Calculations on a (100)-cut slab of Ti2RuSi2 (about 9 Å thick (on the ordered crystal's own axes)) with HISS yield a density of states within about 0.2 eV of the Fermi energy of 0.350 states/eV per atom.

Calculations on a (010)-cut slab of MnIr5 (about 11 Å thick, with Pt for the outermost Ir) with HSE06 yield a density of states within about 0.2 eV of the Fermi energy of 0.486 states/eV per atom, a degree of spin polarisation around EF of 12.14 % and a maximum local spin moment of 4.076 Bohr magnetons.